Formula  Symmetry  System  measured  Theory  Remark  Result
(010)-oriented monoclinic La6 N1 O5 surface  #12  10.9-Å-thick slab  -  HSEsol  -  work function 2.8 eV
hexagonal YSi2  -  Re at the Y position (Re_Y), with 25% rhenium  -  DFT-r2SCAN  -  mean distance from the doped site to its 12 nearest neighbours 2.845 Å; change in volume per atom -4.843 %
V3Cr2Ru  P4/mmm  -  -  DFT-r2SCAN  -  lattice constant a 2.921 Å; lattice constant c 8.813 Å; density 7.906 g/cm³; mean distance to the nearest neighbour 2.515 Å; shortest distance between two atoms 2.495 Å
tetragonal As2 Ga2 In3 Sb3  #119  -  -  SevenNet-0 (machine-learned potential)  -  lowest optical phonon at the zone centre (negative if imaginary) 35.48 cm⁻¹
monoclinic Mg3 S1 Se2  #9  -  -  DD-r2SCANH  -  theoretical widest gap near the Fermi level 4.795 eV; theoretical gap between filled and empty levels 4.795 eV
(001)-oriented orthorhombic Co1 Ga2 surface  #63  6.9-Å-thick slab  -  HISS  -  density of states within about 0.2 eV of the Fermi level 0.453 states/eV per atom
(100)-oriented orthorhombic Ir2 Mo1 Ti3 surface  #65  6.5-Å-thick slab  -  DFT-PBEsol  -  work function 4.7 eV
WTiO4  I-4m2  N substituting for O (next to 2 Ti and 1 W), 5% N  -  DFT-r2SCAN  -  mean distance from the doped site to its 3 nearest neighbours 1.980 Å
monoclinic Ge1 Si5  #6  Al at the Ge position (Al_Ge), 1 in every 8 substituted  -  DFT-r2SCAN  -  theoretical widest gap near the Fermi level 0.433 eV; theoretical gap between filled and empty levels 0.000 eV
rhombohedral Ni3 Sn4  #166  -  Ni3 Sn4 (C2/m): band gap 0 eV (metallic, no gap)  DFT (LDA)  -  theoretical band gap 0.0 eV
monoclinic Al5 As3 Ga1 P3  #6  neutral antisite Ga on the As sublattice (Ga_As) (site 3 of 3), 24-atom supercell, referenced to the pure elements  -  r2SCAN+D3(BJ)  doubtful: it includes the strain energy of another functional's geometry  formation energy 3.4 eV
La8PdSn2  C2/m  (001) surface, 6.4 Å film  -  DFT-HSE06  doubtful: it includes the strain energy of another functional's geometry  surface energy 0.8 J/m²
monoclinic Ga5 In1 S4 Se2  #8  sheet, 2-layer  -  r2SCAN+D3(BJ)  -  theoretical smallest direct gap 2.071 eV
Al2VO5  Cmcm  (001) surface, 14.3 Å film  -  vdW-DF-cx  -  work function 5.1 eV
(100)-oriented tetragonal Ga2 Pt2 Zn1 surface  #127  3.5-Å-thick slab  -  DFT-PBEsol  -  surface energy 1.6 J/m²
orthorhombic O3 Sn1 Sr1  #63  Pb at the Sn position (Pb_Sn), 1 in every 6 substituted  -  SOGGA  doubtful: it includes the strain energy of another functional's geometry  substitution energy 2.5 eV